With PET-OMAD-S (machine-learned potential), we obtain for GaAlP2 [R3m] (remark: without LO-TO splitting) a highest phonon wavenumber at q = 0 (without LO–TO splitting) of 432 cm⁻¹.